{"compound": "Hf₂CoNiSi₂", "space_group": "R3m, #160", "system": "Ge substituting for Si (next to 3 Co and 1 Ni), substituted fraction x = 1/8", "method": "PBEsol+DMFT", "largest lasting moment of a d shell in the paramagnet [μB]": 0.332, "largest instantaneous moment of a d shell [μB]": 1.393}
{"compound": "Fe₃CoP₄", "space_group": "Pm, #6", "method": "PBEsol+DMFT", "largest lasting moment of a d shell in the paramagnet [μB]": 0.304, "largest instantaneous moment of a d shell [μB]": 1.630}